Computed values

r2SCAN meta-GGA gives La2Ir2Ga (space group Immm) a states at Fermi level with spin-orbit coupling of 0.69 per eV per atom.

r2SCAN meta-GGA gives BaCu$_{2}$Ga (space group R-3m) a quadrupole coupling size (Cu) of 34.2 MHz, a highest NQR line (Cu) of 17.1 MHz, a field gradient Vzz (Ga) of 8.15 ×10²¹ V/m², a field gradient's asymmetry (Ga) of 0.00, a quadrupole coupling size (Ga) of 33.7 MHz and a highest NQR line (Ga) of 16.8 MHz.

r²SCAN+rVV10 predicts that OsO$_{4}$ (space group C2/c) has an energy above hull of 0.0 meV/atom, a cohesive energy of 5.02 eV/atom, a density of 5.71 g/cm³ and a formation energy with spin-orbit coupling of -1.019 eV/atom. As measured, it has a density of 4.91 g/cm³ (monoclinic) and a formation enthalpy of -390.8 kJ/mol (yellow, 298 K).

r²SCAN+U gives La3CoO6 (space group Cmc21) a hole mass (along c) of 5.3 m_e, a hole mass (along b) of 8.8 m_e and a hole mass (along a) of 27 m_e.